Simulation summary

| Formula | Method | Film strain from lattice mismatch, own FCC (100) reference (+ = tensile, − = compressive) [%] | εxx = εyy relative to bcc (100) at equal atomic volume (positive = tension) [%] |
|---|---|---|---|
| pseudomorphic Ir on clean MgO(100) | r²SCAN+rVV10 | 9.4 | -2.5 |